Calculations on Sb substituting for Se in Sn2S3Se (Ima2) (1 in 4) with DFT-LDA (remark: doubtful: it includes the strain energy of another functional's geometry) yield a substitutional energy of 1.42 eV.

With DFT (PBEsol), we obtain for Al substituting for Si in stannite Cu2HgSiTe4 (I-42m) (1 in 4) a substitutional energy of -0.85 eV.

With DFT (PBEsol), we obtain for Si substituting for P (site 4 of 5) in ordered Ga0.8Al0.2P (Cm) (1-in-15 replacement) a substitutional energy of 2.31 eV.

Calculations on P substituting for N (site 2 of 3) in HfN3NbTi (C2) (1-in-15 replacement) with PET-MAD-S 1.6 (machine-learned potential) yield a substitutional energy of 3.07 eV.